DFT results

At the r2SCAN+rVV10 level, NiSi2 (110) deposited on In4Sn3O12 (100) (remark: this method failed a lab check: work of separation) shows a work of separation of 1.34 J/m2.
At the r2SCAN+rVV10 level, TeO3 (11-20) deposited on Te (10-10) shows a work of separation of 1.23 J/m2, a d_min (film–substrate) of 1.92 angstrom and an interface dipole potential step ΔV of 1.39 eV.
According to r2SCAN+rVV10, Mo (110) deposited on Cu2ZnGeSe4 (001) (remark: this method failed a lab check: work of separation) has a work of separation of 2.43 J/m2.
According to r2SCAN+rVV10, Fm-3m BaF2(111) on Fd-3m Si(110), fit 2 has a work of separation of 0.852 J/m2, a d_min (film–substrate) of 1.72 angstrom and an interface dipole potential step ΔV of -2.42 eV.
At the r2SCAN+rVV10 level, I41/amd TiO2(112) on P42/nmc HfO2(100) shows a work of separation of 1.29 J/m2, a d_min (film–substrate) of 1.73 angstrom and an interface dipole potential step ΔV of 0.939 eV.
At the r2SCAN+rVV10 level, HfH2 (101) deposited on AlN (11-20) (remark: this method failed a lab check: work of separation) shows a work of separation of 1.68 J/m2.
According to r2SCAN+rVV10, YF3 (010) deposited on LiBr (110) has a work of separation of 0.435 J/m2, a d_min (film–substrate) of 1.74 angstrom and an interface dipole potential step ΔV of 0.0593 eV.
At the r2SCAN+rVV10 level, Ti2AlN (0001) deposited on ZnCl2 (110) (remark: this method failed a lab check: work of separation) shows a work of separation of 2.17 J/m2.
At the r2SCAN+rVV10 level, KF (100) deposited on Sr3SiO (010) shows a work of separation of 0.537 J/m2, a d_min (film–substrate) of 2.41 angstrom and an interface dipole potential step ΔV of -1.78 eV.
According to r2SCAN+rVV10, TiO2 (101) (I41/amd) deposited on Y3TaO7 (100) has a work of separation of 1.30 J/m2, a d_min (film–substrate) of 1.77 angstrom and an interface dipole potential step ΔV of 2.16 eV.
At the r2SCAN+rVV10 level, Bi4Si3O12 (100) deposited on 4H SiC (11-20) shows a work of separation of 1.40 J/m2, a d_min (film–substrate) of 1.65 angstrom and an interface dipole potential step ΔV of -0.939 eV.
According to r2SCAN+rVV10, TiO2 (100) (P42/mnm) deposited on BaS (100) has a work of separation of 0.581 J/m2, a d_min (film–substrate) of 2.65 angstrom and an interface dipole potential step ΔV of 0.998 eV.
At the r2SCAN+rVV10 level, Ti2O (0001) deposited on Cu2SnTe3 (101) shows a work of separation of 2.62 J/m2, a d_min (film–substrate) of 2.50 angstrom and a contact potential difference Φ(Ti2O) − Φ(Cu2SnTe3) of 0.424 eV.
According to r2SCAN+rVV10, Mo (110) deposited on MgF2 (100) (remark: this method failed a lab check: work of separation) has a work of separation of 0.884 J/m2.
According to r2SCAN+rVV10, Fm-3m TaN(100) on Fm-3m LiF(100) (remark: this method failed a lab check: work of separation) has a work of separation of 0.473 J/m2.
According to r2SCAN+rVV10, P-3m1 MgCl2(0001) on Pnma PbBr2(100), fit 2 has a work of separation of 0.119 J/m2, a d_min (film–substrate) of 3.47 angstrom and an interface dipole potential step ΔV of 0.0209 eV.